Calculated properties

1. I41/amd YSi2(101) on P-3m1 BaMg2P2(0001), fit 3: r2SCAN+rVV10 with HSE06 band edges (remark: this method failed a lab check: a barrier's change between two metals on one substrate) electron barrier height 0.351 eV, hole barrier height 1.41 eV